First-principles data

Formula; System; Functional; Remark; Result
CH3CHCH3 on the Mo/Si-terminated (110) surface of tetragonal MoSi2; -; r2SCAN+rVV10//rev-vdW-DF2; the same calculation in rev-vdW-DF2 missed its lab check; formation energy referenced to gas-phase CH4 and H2 1.72 eV
amorphous gallium zinc oxide (Ga:Zn = 5:1 in atomic ratio) with interstitial fluorine; at a site where it rests at charge -1 as a fluoride ion, with F bonded to Ga at 1.96 Å, Ga at 2.00 Å, Fermi level at the conduction band minimum, against ½F2; r²SCAN; "a learned potential made the glass; not checked against measurements; one site in one model"; energy required to form the defect in charge state -1 -3.66 eV
amorphous indium gallium zinc oxide (In:Ga:Zn = 2:2:1 in atomic ratio) with interstitial chlorine; at a site where it rests at charge -1 as a chloride ion, with Cl bonded to Ga at 2.30 Å, In at 2.64 Å, In at 2.80 Å, Fermi level at the conduction band minimum, against ½Cl2; HSE06 (relaxed in HSE06); "a learned potential made the glass; not checked against measurements; one site in one model"; energy required to form the defect in charge state -1 -0.88 eV
SiIOCH(CH2N(CH3)2)(CH3) adsorbed on Ni-terminated δ-Ni2Si(100) (axes b < a < c); -; optB88-vdW//rev-vdW-DF2; the same calculation in rev-vdW-DF2 missed its lab check; formation energy (against CH4(g), NH3(g), H2O(g), SiH4(g), HI(g) and H2(g)) 0.14 eV
atomic H adsorbed on Si-terminated C54-TiSi2(111) precovered with 10.3 Cl per nm²; 1.36 nm² cell; RPBE//rev-vdW-DF2; "the same calculation in rev-vdW-DF2 missed its lab check on clean surfaces; the surface itself rearranges; the layer rearranges into a lower form than its reference; an adsorbed state may be short-lived; the layer has a lower arrangement that the search missed; may include a further rebuilding of the surface"; "E_form (ref. H2(g)) -0.10 eV; weakening of adsorption relative to the clean surface (positive if weaker) 0.02 eV"
Ru(CH3C(O)CHC(CH2)O)(acac)(CO)2 adsorbed on Ru(10-15); acac: acetylacetonate; rev-vdW-DF2; this method missed its lab check; formation energy taking Ru(s), CH4(g), H2O(g) and H2(g) as the reference states 9.49 eV
MoO(OH)Cl2_ads on molybdenum (110); -; RPBE//rev-vdW-DF2; the same calculation in rev-vdW-DF2 missed its lab check; formation energy taking Mo(s), HCl(g), H2O(g) and H2(g) as the reference states -3.18 eV
Pt(CH2)(CH3)(CO)2 adsorbed at the (011) face of PtSi with Si termination (axis convention b < a < c); -; RPBE//rev-vdW-DF2; the same calculation in rev-vdW-DF2 missed its lab check; formation energy taking Pt(s), CH4(g), H2O(g) and H2(g) as the reference states 5.74 eV
CHCCHCC on the mixed aluminum/rhodium-terminated RhAl (110) surface; -; optB88-vdW//rev-vdW-DF2; the same calculation in rev-vdW-DF2 missed its lab check; formation energy referenced to gas-phase CH4 and H2 7.59 eV
AlBrI3 adsorbate on Al3Ti(110), Al-terminated; -; r2SCAN+rVV10//rev-vdW-DF2; the same calculation in rev-vdW-DF2 missed its lab check; formation energy taking Al(s), HBr(g), HI(g) and H2(g) as the reference states -5.94 eV
AlH2Cp adsorbed on Al/Sc-terminated Al3Sc(111); -; r2SCAN+rVV10//rev-vdW-DF2; "the same calculation in rev-vdW-DF2 missed its lab check; some starts fell apart, so it may be short-lived"; "formation energy (against AlH2Cp(g)) -1.87 eV; energy of formation from Al(s), CH4(g) and H2(g) 5.54 eV"
CH3CCHC(CH2)O adsorbed on Ni/Si-terminated NiSi(111); -; optB88-vdW//rev-vdW-DF2; the same calculation in rev-vdW-DF2 missed its lab check; ΔEf (vs. CH4(g), H2O(g), H2(g)) 3.96 eV